{"compound": "Mg4N4Ti", "space_group": "P-1", "method": "r²SCAN+rVV10", "atomic volume [Å³/atom]": 11.8}